Simulation summary

When tin incorporated on the aluminum sublattice (Sn_Al) in Cu3Al in P4/mmm (1-in-8 replacement) is calculated with revPBE, the N(E) within ~0.4 eV of EF is 0.294 states/eV per atom.
We ran LAK on a neutral Li-on-Cd antisite in LiAg2Cd in Fm-3m (32-atom cell) and found that its N(E) within ~0.4 eV of EF is 0.299 states/eV per atom.